{"compound": "GaAs", "system": "N_As–H_i complex, charge 0, spin 1/2, about C3v symmetry, nucleus: Ga with 4 As at 2.44 to 2.45 Å, 3.9 Å from the atom with the most spin, mean of 3 alike", "method": "PBEsol on HSE06 geometries", "remark": "the isotropic part lacks core polarization", "A_iso(⁶⁹Ga) [MHz]": 124, "⁶⁹Ga anisotropic hyperfine parameter b (A∥ = a + 2b) [MHz]": 4.91}